First-principles data

MgZn7Se8 (F-43m), iridium at the zinc position, alloy with ordered site occupancy, 4b crystallographic site with 4 adjacent selenium atoms, 2.47 Å away on average / r2SCAN meta-GGA (remark: the spin is unsure) / μ_Ir in the PAW sphere at defect charge state q = 0 1.80 μ_B / μ_Ir in the PAW sphere at defect charge state q = -1 1.32 μ_B